Simulation summary

According to transition-state theory on rev-vdW-DF2//r2SCAN+rVV10, the reaction GaCl3 → GaCl2* + Cl* at a full inhibitor layer of butanethiol (bound by BuSH → C4H9S* + ½ H2; 5.6 per nm²), less one molecule per cell, on TiN(100) (clean surface) (supercell area 1.78 nm², p_gas = 10 Pa) (remark: not checked against measurements; from a constrained structure, not a true saddle; other bonds change too; the reference layer relaxed to a lower form; the top may be a constrained point on the way into the layer; with estimated vibrations) has a log10 of the rate constant from the adsorbed state in s⁻¹ at 250 °C of 6.1.